DFT results

Formula & Symmetry & Theory & Remark & Self-trapping energy E$_{ST}$ for electrons [eV] \\
\hline
K2ZnGe2O6 & C2221 & r²SCAN+rVV10 & no self-trapped carrier was found & 0.00 \\